Calculated properties

We ran DFT-r2SCAN on a Zn atom (bonded to 4 O; 3.73 Å from the defect) (the lower in shift of 2 such) at an O vacancy holding one H (charge +1; as H on metal; the missing O was bonded to 4 Zn; nearest metals Zn at 2.0 Å, Zn at 2.0 Å, Zn at 2.0 Å, Zn at 3.0 Å and Zn at 3.4 Å) in amorphous In-Ga-Zn-O (In:Ga:Zn = 1:1:4) (remark: not checked against measurements; a learned potential made the glass; without the cell's charged background, about 0.2 eV higher per unit of positive charge; with the core hole its sign may differ) and found that its initial-state Zn 1s binding-energy shift (relative to its element's mean in the defect-free film) is -0.19 eV and its initial-state Zn 1s binding-energy shift (relative to the same atom without the defect) is 0.01 eV.
We ran PBE0-D3(BJ)/SMD//B3LYP-D4 with 12 explicit outer waters on complex formation in water (C5H7O2⁻ + [La(H2O)9]³⁺ ⇌ [La(C5H7O2)(H2O)7]²⁺ + 2 H2O) (ligand, in any protonation state: acetylacetonate) (remark: the same calculation in ωB97M-V/SMD missed its lab check; the method's mean absolute error on like measurements is 2.2 log units) and found that its log10 of the binding constant at 25 °C is 9.3.
When a Hf atom (bonded to 6 O at 2.01 to 2.34 Å; 5.9 Å into the amorphous HfO2 from the interface) in a stack of HfO2/Ge(001) stack is calculated with DFT-HSE06 (remark: one small model of the interface), the intrinsic-atomic-orbital (IAO) charge of Hf (ground state) is 1.61 e.
We ran rev-vdW-DF2 on the reaction TiCpNCl2* → TiNCl2* + (Cp)* on N/Ti-terminated TiN(100) (remark: this method puts whole depositions too far uphill) and found that its reaction energy (each species adsorbed separately) is -0.17 eV.
We ran harmonic transition-state theory on rev-vdW-DF2 on the reaction of adsorbed cyclo[C(CHCH)CHCHCHCHCH] with adsorbed O to adsorbed cyclo[C(CHCH)CCHCHCHCH] and OH on Mo(321) (remark: this method missed its lab check on barriers; the barrier may be too low, as DFT didn't follow the whole path) and found that its log10 of the backward rate constant in s⁻¹ (300 °C, per site at unit coverages) is 5.9.
When CH3OH(ad) → CH3O(ad) + H(ad) on EtCp/Ru(0001) (EtCp precoverage 1.3 × 10¹⁴ cm⁻²) (1.59 nm² cell) is calculated with r2SCAN+rVV10//rev-vdW-DF2 (remark: the same calculation in rev-vdW-DF2 missed its lab check on clean surfaces' barriers; any barrier to entering the layer is left out), the energy of the transition state relative to the gas-phase reactant is -0.23 eV.
We ran DFT-PBEsol on off-center substitutional Cl at the Si site in ScSi (Cmcm) (remark: not checked against measurements) and found that its formation energy relative to that of Cl's most stable site (extreme Sc-rich limit, where a native defect costs no energy) is 0.00 eV, its formation energy relative to that of Cl's most stable site (extreme Si-rich limit, where a native defect costs no energy) is 0.67 eV and its formation energy relative to that of Cl's most stable site (chemical potentials midway between their two extremes) is 0.00 eV.
When rock-salt Al0.75Sc0.25N with 12.5% Zr substitution and 4.17% compensating cation vacancies (both per cation site) (stress-free, one quasi-random Al28Sc12Zr6N48 cell) is calculated with r2SCAN+rVV10, the effective coordination number of N is 5.4 and the mean bond length of N is 2.105 Å.
When a free-standing (001) film of 6 cation layers cut from polar orthorhombic (Pca21) HfO2 (polar axis c, 1×2 cell, with 2 × (OH⁻ added on the positive face and H⁺ added on the negative face), doped with 1 Ta for Hf and 1 N for O per 52 Å² cell, dopants in the outermost cation layer at the polarization's positive face) is calculated with r2SCAN on r2SCAN+rVV10 geometries (remark: not checked against measurements; includes a lasting rearrangement of the host; sensitive to the arrangement of H), the change on doping in the vacuum-level step (polarization's positive face minus polarization's negative face) is -0.56 eV.
We ran HSE06 on r2SCAN geometries on an In atom (bonded to 6 O at 2.10 to 2.49 Å) in amorphous In-Ga-Zn-O (In:Ga:Zn = 2:1:1) (defect-free, quenched sample 2) (remark: such values missed their lab check, which had only other elements; a learned potential made the glass) and found that its quadrupole coupling C_Q of ¹¹⁵In is 244 MHz.
When a Mo atom (bonded to 2 O and 2 Cl, and to 2 O of the surface) of intact adsorbed MoO2Cl2 on OH-terminated m-HfO2(-111) (terminal OH: 2.3 nm⁻², bridging OH: 2.3 nm⁻²) (coverage 0.76 per nm²) is calculated with PBEsol ΔSCF on r2SCAN+rVV10 geometries (remark: its lab check passed, but had no case like this; its calibration, in a metal, may not carry over; less sure, as electrons probably drifted into a level that the hole pulls down; functionals disagree widely; less sure for a transition metal in a compound), the core-level Mo 3d5/2 binding energy (from the vacuum level of the adsorbate-free surface, calibrated to one measured line) is 237.00 eV.
We ran r2SCAN+rVV10 on BaZrO3 (perovskite) ((110) film at +2% biaxial strain, space group Ibam) (remark: not checked against measurements) and found that its strain energy relative to the stress-free cell is 56.8 meV per formula unit and its mean in-plane stress (positive if tensile) is 6.1 GPa.
We ran PBEsol on HSE06 geometries on Sn on In's site next to Zn on Ga's site in InGaZnO4 (P2/m) (Ga and Zn ordered in rows, charge +1, spin 1/2, on the In site with 6 O at a mean 2.19 Å, about Cs symmetry, nucleus: In with 6 O at 2.15 to 2.25 Å, 3.14 Å from the atom with the most spin) (remark: not a gapped ground state in this method; the isotropic part lacks core polarization) and found that its isotropic ¹¹⁵In hyperfine coupling a is -25.1 MHz and its axial ¹¹⁵In hyperfine coupling b (A∥ = a + 2b) is -0.35 MHz.
When an O atom (bonded to 2 Ga and 1 Zn at 1.84 to 1.89 Å) in amorphous In-Ga-Zn-O (In:Ga:Zn = 3:2:1) (defect-free, quenched sample 2) is calculated with DFT-r2SCAN (remark: such values missed their lab check; a learned potential made the glass), the quadrupole coupling C_Q of ¹⁷O is 4.87 MHz and the field-gradient asymmetry η is 0.40.
When the gas-phase reaction Al(acac)I2 → Al(CH3C(O)CHC(CH2)O)I2 + H (acac: acetylacetonate) is calculated with r2SCAN+rVV10//PBE0-D3(BJ) (remark: not checked against measurements), the reaction enthalpy at 298 K is 369.3 kJ/mol.
We ran PBEsol on r2SCAN+rVV10 cells on the amorphous phase of Y2Si2O7 (remark: a learned potential made the glass) and found that its theoretical gap with tail states is 4.26 eV.
When the electron-induced heterolytic cleavage B2Cl4 → BCl2BCl⁺ + Cl⁻ in the gas phase (parent molecule: diboron tetrachloride) is calculated with ωB97M-V//ωB97X-D3(BJ) (remark: not checked against measurements), the thermochemical threshold energy at 0 K is 8.67 eV.
We ran RPBE on the Σ3 [1-10](111) symmetric tilt grain boundary in RhAl of CsCl type, doped with O on an interstitial site (one solute atom per 0.61 nm²) (remark: not checked against measurements) and found that its segregation energy from an interstitial site in bulk RhAl (negative if bound) (most stable site) is -1.14 eV.
When MgNi6Si6 (P6/mmm) (r2SCAN structure) is calculated with r2SCAN + Boltzmann transport with a constant mean free path (remark: not checked against measurements), the transverse orbital magnetoresistance Δρ/ρ (averaged over three axes, with field times mean free path at 100 T nm) is 2.1 %, the transverse orbital magnetoresistance Δρ/ρ (averaged over three axes, with field times mean free path at 1000 T nm) is 50 %, the longitudinal orbital magnetoresistance Δρ/ρ (averaged over three axes, with field times mean free path at 100 T nm) is 1.1 % and the longitudinal orbital magnetoresistance Δρ/ρ (averaged over three axes, with field times mean free path at 1000 T nm) is 20 %.
We ran r2SCAN+rVV10 on the Ruddlesden-Popper form of Sr3Ti2O7 ((001) film at +2% biaxial strain, space group Fmm2, the ideal Ruddlesden-Popper cell's axes a ≤ b) (remark: not checked against measurements; functionals give different space groups) and found that its mean polar displacement of Ti along a is 0.071 Å, its mean polar displacement of Ti along b is 0.071 Å and its mean polar displacement of Ti along c is 0.000 Å.
We ran r2SCAN with HSE06 band edges on the Cu interstitial in rutile MgF2 (remark: a lower state may be missing; an unsure finite-size correction) and found that its zero phonon line (electron capture at charge +2) is 6.08 eV, its relaxation energy (electron capture at charge +2) is 2.02 eV, its mean phonon energy (electron capture at charge +2) is 59 meV, its lower bound on the Huang Rhys factor (electron capture at charge +2) is 34.0, its classical barrier to nonradiative capture (electron capture at charge +2) is 2.05 eV and its emission width at 300 K (electron capture at charge +2) is 0.90 eV.
We ran DFT-r2SCAN on the 13 O atoms (those within 4 Å of the defect) at interstitial H (charge -1; as H on metal; nearest metals Zn at 1.6 Å, Ga at 1.8 Å, Ga at 2.7 Å, Ga at 3.4 Å and Ga at 3.4 Å) in amorphous In-Ga-Zn oxide (In:Ga:Zn = 1:4:1) (remark: not checked against measurements; a learned potential made the glass; usually not the lowest form at this charge; without the cell's charged background, about 0.2 eV higher per unit of positive charge) and found that its mean initial-state O 1s binding-energy shift (relative to the same atoms without the defect) is -0.20 eV.
When the Σ13 (510)[001] symmetric tilt grain boundary in bcc W is calculated with PBEsol+SOC + Landauer transport (remark: the same calculation in r2SCAN missed its lab check), the specific resistance is 0.927 fΩ m², the mean electron reflection probability is 43.0 % and the Landauer conductance per area is 0.4637 ×10¹⁵ S/m².
We ran r2SCAN+rVV10//rev-vdW-DF2 on NH3 surface species on an Al3Ti(110) slab with aluminum termination (remark: the same calculation in rev-vdW-DF2 missed its lab check on binding energies) and found that its harmonic free energy of adsorption at 10 Pa (200 °C) is 0.15 eV, its harmonic free energy of adsorption at 10 Pa (300 °C) is 0.36 eV and its harmonic free energy of adsorption at 10 Pa (400 °C) is 0.57 eV.